First-principles data

Q: What does r2SCAN+rVV10 give for the band of the O-H stretch of hydrogen-bonded OH bonded to Si (the higher in wavenumber of 2 such; one mode per cell) at the reacting site after the step O-H* + SiMe2(NMe2)2 → O-SiMe(NMe2)2* + CH4 on low-cristobalite SiO₂(101) (single-silanol coverage: 4.9 nm⁻²) (1.6 nm² cell) (remark: not checked against measurements; the product may have lower forms)?
A: The out-of-plane IR intensity per cell is 1.1 km/mol.

Q: What does DFT-LDA give for wurtzite AlN with Mg on 4.17% of the cation sites and Ti on 4.17% of the cation sites (stress-free, one quasi-random Al44Mg2Ti2N48 cell, uniform polarization reversal through the layered hexagonal structure) (remark: not checked against measurements)?
A: The energy barrier for polarization reversal is 154.1 meV per formula unit, the E_reversed − E_initial (dopants fixed in place) is 1.8 meV per formula unit and the Ps = ΔP/2 along the c axis is 133.3 μC cm⁻².

Task: estimate the PBE0-D3(BJ)//ωB97X-D3(BJ) result for BBr₃ + SiH₂Cl₂ → BBr₂Cl + SiH₂BrCl (gas-phase ligand exchange) (remark: not checked against measurements).
Answer: enthalpy of activation at 298 K (singlet pathway, from separated reactants) 94.1 kJ mol⁻¹

Task: estimate the GGA-PBEsol result for the band of the twist of SiH2 bonded to two Si (mixed with the wag of SiH2 bonded to two Si; one mode per cell) at the reacting site after the step Si2H6(g) → Si2H5* + H* (at the two atoms of one dimer (bare Si and bare Si)) on clean Si0.75Ge0.25(001)-2×1 (2.4 nm² cell) (remark: not checked against measurements; the product may have lower forms).
Answer: out-of-plane IR intensity per cell 0.0 km/mol

Q: What does LAK on r2SCAN geometries give for an O atom (bonded to 2 In and 3 Zn; 3.76 Å from the defect) at interstitial H (charge +1; as a hydroxyl; nearest metals Zn at 2.4 Å, Zn at 2.5 Å, Zn at 2.5 Å, Zn at 2.6 Å and Zn at 2.7 Å) in amorphous oxide of In and Zn in the atomic ratio 1:5 (remark: such values missed their lab check; a learned potential made the glass; includes a lasting rearrangement of the glass)?
A: The C_Q (e²qQ/h) of ¹⁷O is -1.46 MHz.

Q: What does B2GP-PLYP-D3(BJ)//ωB97X-D3(BJ) give for the gas-phase dissociative electron attachment e⁻ + CaI2 → CaI + I⁻ (remark: not checked against measurements)?
A: The thermochemical threshold at 0 K is 0.64 eV.

Task: estimate the r²SCAN result for titanium at the commensurate interface between Cu(111) and the Ta-terminated (0001) surface of trigonal Ta₂N (one solute atom per 0.72 nm², matched at 13:9 surface cells, rotated by 13.9°, Ta2N strained by -1.2% and -1.2%) (remark: this method missed its lab check; an idealized interface, with no sites tried inside the Ta2N; the conductor would break within itself first).
Answer: Rice-Wang ΔW_sep per solute, solute retained on the cleaved Ta₂N surface (< 0 embrittling) 0.22 eV and change in interfacial work of separation ΔW_sep per area, solute on the Ta₂N side after fracture 0.05 J m⁻²

Q: What does transition-state theory on ωB97M(2)//PBE0-D3(BJ) give for the gas-phase reaction In(NHMe)3 → InH(NHMe)2 + HN=CH2 (remark: not checked against measurements)?
A: The log10 of the first-order rate coefficient at the high-pressure limit, in s⁻¹, at 200 °C is -6.1, the log10 of the first-order rate coefficient at the high-pressure limit, in s⁻¹, at 300 °C is -2.7 and the log10 of the first-order rate coefficient at the high-pressure limit, in s⁻¹, at 400 °C is -0.3.